cubic intermetallic WFeRuZn (space group No. 216) by DFT-r2SCAN => formation energy 0.04 eV per atom
orthorhombic scandium iron rhodium antimonide (ScFeRh₂Sb₂) (space group No. 31) by DFT-r2SCAN => electrons per atom (filled shells, Sb 5s) 1.6, band centre from the Fermi level (filled shells, Sb 5s) -10.02 eV, electrons per atom (filled shells, Sb 5p) 3.6, band centre from the Fermi level (filled shells, Sb 5p) -3.50 eV
C10H20CdN10O10 (space group P-1) by r2SCAN with spin–orbit coupling => valence spin splitting 0.00 meV, valence spin splitting coefficient α 0.00 eV Å, conduction spin splitting 0.00 meV, conduction spin splitting coefficient α 0.00 eV Å
tetragonal cesium cadmium tin oxide (Cs₂CdSnO₄) (space group No. 82) by DFT-r2SCAN => electron effective mass 0.38 electron masses